Computed values

When the gas-phase reaction SbH2(NMe2) → SbH3 + MeN=CH2 is calculated with PBE0-D3(BJ), the magnitude of the transition state's imaginary frequency is 873 cm-1, the C-H distance in the transition state (breaking bond) is 2.042 Å, the Sb-N distance in the transition state (breaking bond) is 2.180 Å and the Sb-H distance in the transition state (forming bond) is 2.122 Å.
When the gas-phase reaction Sn(NEt2)4 + HF → SnF(NEt2)3 + HNEt2 is calculated with PBE0-D3(BJ), the magnitude of the transition state's imaginary frequency is 216 cm-1, the F-H distance in the transition state (breaking bond) is 1.158 Å, the Sn-N distance in the transition state (breaking bond) is 2.157 Å, the N-H distance in the transition state (forming bond) is 1.244 Å and the Sn-F distance in the transition state (forming bond) is 2.741 Å.
We ran PBE0-D3(BJ) on the gas-phase reaction Al(N(CH3)2)2(EtCp) → Al(cyclo[C(CH2CH2)CHCHCHCH])(N(CH3)2) + HN(CH3)2 (remark: a bond opens before this saddle, over an unknown barrier) and found that its magnitude of the transition state's imaginary frequency is 1449 cm-1, its C-H distance in the transition state (breaking bond) is 1.459 Å, its Al-N distance in the transition state (breaking bond) is 1.92 Å and its N-H distance in the transition state (forming bond) is 1.338 Å.
When the gas-phase reaction GeH3(NMe2) → GeH2 + HNMe2 is calculated with PBE0-D3(BJ), the magnitude of the transition state's imaginary frequency is 1474 cm-1, the Ge-H distance in the transition state (breaking bond) is 1.616 Å, the Ge-N distance in the transition state (breaking bond) is 1.993 Å and the N-H distance in the transition state (forming bond) is 1.505 Å.
We ran PBE0-D3(BJ) on the gas-phase reaction ZrCl3(O2CH) → ZrHCl3 + CO2 and found that its magnitude of the transition state's imaginary frequency is 269 cm-1, its C-H distance in the transition state (breaking bond) is 1.867 Å, its Zr-O distance in the transition state (breaking bond) is 2.319 Å and its Zr-H distance in the transition state (forming bond) is 1.884 Å.
When the gas-phase reaction IrF5 + SiH4 → IrHF4 + SiH3F is calculated with PBE0-D3(BJ), the magnitude of the transition state's imaginary frequency is 170 cm-1, the Si-H distance in the transition state (breaking bond) is 1.772 Å, the Ir-F distance in the transition state (breaking bond) is 1.970 Å, the Ir-H distance in the transition state (forming bond) is 1.666 Å and the F-Si distance in the transition state (forming bond) is 2.047 Å.
We ran PBE0-D3(BJ) on the gas-phase reaction Mg(vinyl)2 → MgH(vinyl) + C2H2 and found that its magnitude of the transition state's imaginary frequency is 721 cm-1, its C-H distance in the transition state (breaking bond) is 1.902 Å, its Mg-C distance in the transition state (breaking bond) is 2.245 Å and its Mg-H distance in the transition state (forming bond) is 1.763 Å.
When the gas-phase reaction Ga(OEt) → Ga(OH) + C2H4 is calculated with PBE0-D3(BJ), the magnitude of the transition state's imaginary frequency is 1947 cm-1, the C-H distance in the transition state (breaking bond) is 1.435 Å, the O-C distance in the transition state (breaking bond) is 1.824 Å and the O-H distance in the transition state (forming bond) is 1.229 Å.
When the gas-phase reaction Si5H12 + NH3 → Si(SiH3)3(NH2) + SiH4 is calculated with PBE0-D3(BJ), the magnitude of the transition state's imaginary frequency is 134 cm-1, the N-H distance in the transition state (breaking bond) is 1.059 Å, the Si-Si distance in the transition state (breaking bond) is 3.157 Å, the Si-H distance in the transition state (forming bond) is 2.295 Å and the Si-N distance in the transition state (forming bond) is 1.905 Å.
When the gas-phase reaction Hf(MeCp)2Me(OMe) + HF → Hf(MeCp)2F(OMe) + CH4 is calculated with PBE0-D3(BJ), the magnitude of the transition state's imaginary frequency is 363 cm-1, the F-H distance in the transition state (breaking bond) is 1.078 Å, the Hf-C distance in the transition state (breaking bond) is 2.418 Å, the C-H distance in the transition state (forming bond) is 1.470 Å and the Hf-F distance in the transition state (forming bond) is 2.559 Å.
We ran PBE0-D3(BJ) on the gas-phase reaction HfI4 + H2O → HfI3(OH) + HI and found that its magnitude of the transition state's imaginary frequency is 580 cm-1, its O-H distance in the transition state (breaking bond) is 1.432 Å, its Hf-I distance in the transition state (breaking bond) is 3.263 Å, its I-H distance in the transition state (forming bond) is 1.745 Å and its Hf-O distance in the transition state (forming bond) is 1.991 Å.
We ran PBE0-D3(BJ) on the gas-phase reaction Al(EtCp)(CH3)2 → AlH(CH3)2 + cyclo[C(CHCH3)CHCHCHCH] (remark: a bond opens before this saddle, over an unknown barrier) and found that its magnitude of the transition state's imaginary frequency is 450 cm-1, its C-H distance in the transition state (breaking bond) is 1.879 Å, its Al-C distance in the transition state (breaking bond) is 2.30 Å and its Al-H distance in the transition state (forming bond) is 1.655 Å.
We ran PBE0-D3(BJ) on the gas-phase reaction Mo(OMe)6 + NH3 → Mo(NH2)(OMe)5 + MeOH and found that its magnitude of the transition state's imaginary frequency is 770 cm-1, its N-H distance in the transition state (breaking bond) is 1.297 Å, its Mo-O distance in the transition state (breaking bond) is 2.308 Å, its O-H distance in the transition state (forming bond) is 1.145 Å and its Mo-N distance in the transition state (forming bond) is 2.171 Å.
When the gas-phase reaction Sc(OiPr)3 → Sc(OH)(OiPr)2 + propene is calculated with PBE0-D3(BJ), the magnitude of the transition state's imaginary frequency is 1977 cm-1, the C-H distance in the transition state (breaking bond) is 1.412 Å, the O-C distance in the transition state (breaking bond) is 1.859 Å and the O-H distance in the transition state (forming bond) is 1.236 Å.
We ran PBE0-D3(BJ) on the gas-phase reaction AlH2(NiPr2) → AlH + HNiPr2 and found that its magnitude of the transition state's imaginary frequency is 1408 cm-1, its Al-H distance in the transition state (breaking bond) is 1.692 Å, its Al-N distance in the transition state (breaking bond) is 1.915 Å and its N-H distance in the transition state (forming bond) is 1.497 Å.
We ran PBE0-D3(BJ) on the gas-phase reaction AsH2(NHMe) → AsH3 + HN=CH2 and found that its magnitude of the transition state's imaginary frequency is 1090 cm-1, its C-H distance in the transition state (breaking bond) is 1.331 Å, its As-N distance in the transition state (breaking bond) is 2.474 Å and its As-H distance in the transition state (forming bond) is 1.829 Å.
We ran PBE0-D3(BJ) on the gas-phase reaction WO2Cl2 + SiH4 → WO2HCl + SiH3Cl and found that its magnitude of the transition state's imaginary frequency is 285 cm-1, its Si-H distance in the transition state (breaking bond) is 1.698 Å, its W-Cl distance in the transition state (breaking bond) is 2.489 Å, its W-H distance in the transition state (forming bond) is 1.809 Å and its Cl-Si distance in the transition state (forming bond) is 2.393 Å.
We ran PBE0-D3(BJ) on the gas-phase reaction GeH3(NiPr2) → GeH3(NHiPr) + propene and found that its magnitude of the transition state's imaginary frequency is 1020 cm-1, its C-H distance in the transition state (breaking bond) is 1.707 Å, its N-C distance in the transition state (breaking bond) is 1.607 Å and its N-H distance in the transition state (forming bond) is 1.138 Å.
We ran PBE0-D3(BJ) on the gas-phase reaction SnH3Ph → SnH2 + C6H6 and found that its magnitude of the transition state's imaginary frequency is 1206 cm-1, its Sn-H distance in the transition state (breaking bond) is 1.732 Å, its Sn-C distance in the transition state (breaking bond) is 2.347 Å and its C-H distance in the transition state (forming bond) is 1.635 Å.
We ran PBE0-D3(BJ) on the gas-phase reaction Co(acac)(C2H4)2 + H2 → CoH(C2H4)2 + Hacac (acac: acetylacetonato) (remark: a ground state's spin is unsure) and found that its magnitude of the transition state's imaginary frequency is 896 cm-1, its H-H distance in the transition state (breaking bond) is 1.021 Å, its Co-O distance in the transition state (breaking bond) is 3.148 Å, its O-H distance in the transition state (forming bond) is 1.213 Å and its Co-H distance in the transition state (forming bond) is 1.638 Å.
We ran PBE0-D3(BJ) on the gas-phase reaction Si(NMe2)3(O2CH) → SiH(NMe2)3 + CO2 and found that its magnitude of the transition state's imaginary frequency is 335 cm-1, its C-H distance in the transition state (breaking bond) is 1.288 Å, its Si-O distance in the transition state (breaking bond) is 2.288 Å and its Si-H distance in the transition state (forming bond) is 1.725 Å.
When the gas-phase reaction As(NMe2)3 + HF → AsF(NMe2)2 + HNMe2 is calculated with PBE0-D3(BJ), the magnitude of the transition state's imaginary frequency is 119 cm-1, the F-H distance in the transition state (breaking bond) is 1.485 Å, the As-N distance in the transition state (breaking bond) is 2.061 Å, the N-H distance in the transition state (forming bond) is 1.067 Å and the As-F distance in the transition state (forming bond) is 2.304 Å.
When the gas-phase reaction ZnMe(OiPr) → ZnHMe + Me2CO is calculated with PBE0-D3(BJ), the magnitude of the transition state's imaginary frequency is 552 cm-1, the C-H distance in the transition state (breaking bond) is 1.680 Å, the Zn-O distance in the transition state (breaking bond) is 2.036 Å and the Zn-H distance in the transition state (forming bond) is 1.645 Å.
We ran PBE0-D3(BJ) on the gas-phase reaction Bi(OiPr)3 + NH3 → Bi(NH2)(OiPr)2 + iPrOH and found that its magnitude of the transition state's imaginary frequency is 840 cm-1, its N-H distance in the transition state (breaking bond) is 1.199 Å, its Bi-O distance in the transition state (breaking bond) is 2.464 Å, its O-H distance in the transition state (forming bond) is 1.290 Å and its Bi-N distance in the transition state (forming bond) is 2.238 Å.
When the gas-phase reaction ScMe3 + NH3 → ScMe2(NH2) + CH4 is calculated with PBE0-D3(BJ), the magnitude of the transition state's imaginary frequency is 1313 cm-1, the N-H distance in the transition state (breaking bond) is 1.310 Å, the Sc-C distance in the transition state (breaking bond) is 2.323 Å, the C-H distance in the transition state (forming bond) is 1.473 Å and the Sc-N distance in the transition state (forming bond) is 2.116 Å.
We ran PBE0-D3(BJ) on the gas-phase reaction Y(EtCp)3 + NH3 → Y(EtCp)2(NH2) + EtCpH and found that its magnitude of the transition state's imaginary frequency is 737 cm-1, its N-H distance in the transition state (breaking bond) is 1.561 Å, its Y-C distance in the transition state (breaking bond) is 3.658 Å, its C-H distance in the transition state (forming bond) is 1.262 Å and its Y-N distance in the transition state (forming bond) is 2.268 Å.
We ran PBE0-D3(BJ) on the gas-phase reaction Ta(NMe2)5 + NH3 → Ta(NH2)(NMe2)4 + HNMe2 and found that its magnitude of the transition state's imaginary frequency is 1150 cm-1, its N-H distance in the transition state (breaking bond) is 1.237 Å, its Ta-N distance in the transition state (breaking bond) is 2.319 Å, its N-H distance in the transition state (forming bond) is 1.346 Å and its Ta-N distance in the transition state (forming bond) is 2.269 Å.
When the gas-phase reaction AlMe2Et → AlHMe2 + C2H4 is calculated with PBE0-D3(BJ), the magnitude of the transition state's imaginary frequency is 611 cm-1, the C-H distance in the transition state (breaking bond) is 1.759 Å, the Al-C distance in the transition state (breaking bond) is 2.163 Å and the Al-H distance in the transition state (forming bond) is 1.670 Å.
When the gas-phase reaction Si3H8 → SiH3SiSiH3 + H2 is calculated with PBE0-D3(BJ), the magnitude of the transition state's imaginary frequency is 619 cm-1, the shortest Si-H distance in the transition state (breaking bond) is 1.576 Å, the longest Si-H distance in the transition state (breaking bond) is 1.656 Å and the H-H distance in the transition state (forming bond) is 1.019 Å.
We ran PBE0-D3(BJ) on the gas-phase reaction Ge(OMe)4 + H2O → Ge(OH)(OMe)3 + MeOH and found that its magnitude of the transition state's imaginary frequency is 855 cm-1, its O-H distance in the transition state (breaking bond) is 1.266 Å, its Ge-O distance in the transition state (breaking bond) is 1.965 Å, its O-H distance in the transition state (forming bond) is 1.151 Å and its Ge-O distance in the transition state (forming bond) is 1.992 Å.
When the gas-phase reaction P(NEtMe)3 → PH(NEtMe)2 + MeN=CHMe is calculated with PBE0-D3(BJ), the magnitude of the transition state's imaginary frequency is 816 cm-1, the C-H distance in the transition state (breaking bond) is 2.048 Å, the P-N distance in the transition state (breaking bond) is 1.625 Å and the P-H distance in the transition state (forming bond) is 1.441 Å.
We ran PBE0-D3(BJ) on the gas-phase reaction TiCl3(NHMe) → TiHCl3 + HN=CH2 and found that its magnitude of the transition state's imaginary frequency is 255 cm-1, its C-H distance in the transition state (breaking bond) is 2.104 Å, its Ti-N distance in the transition state (breaking bond) is 2.212 Å and its Ti-H distance in the transition state (forming bond) is 1.697 Å.